DFT results

[DFT-r2SCAN] trigonal ordered Sn0.375Ge0.25Si0.375 (P3m1), neutral vacancy on the Ge sublattice (V_{Ge}) (next to 4 Si), 32-atom cell, from the pure elements (remark: doubtful: the cell's symmetry or starting geometry may have kept it from a lower structure): defect formation enthalpy ΔH_f = 1.7 eV
[DFT-PBEsol] tetragonal GaVHf (P4/nmm), (100) face, 3.7 Å film: WF = 4.0 eV
[HISS] tetragonal InPd2Y2 (P4/mbm), (100) face, 11.5 Å film (remark: doubtful: it includes the strain energy of another functional's geometry): surface formation energy = 1.4 J/m2
[rVV10] monoclinic VMoS4 (Cm), 2D form, 1 layer: enthalpy of formation = -0.9 eV atom⁻¹
[DFT-PBEsol] rhombohedral ZrSc2N2 (R-3m), (11-20) face, 11.2 Å film: surface formation energy = 2.2 J/m2
[DFT-r2SCAN] monoclinic Al3Pt2 (C2/m): density of states N(E) averaged over approximately E_F ± 0.4 eV = 0.176 states/eV per atom
[DFT-PBEsol] rhombohedral GaZnNi2Sc4 (R-3m), (10-10) face, 3.9 Å film: WF = 3.4 eV
[GAM] CoPt2 (I4/mmm), (110) surface, 3.8 Å film: calculated band gap = 0.0 eV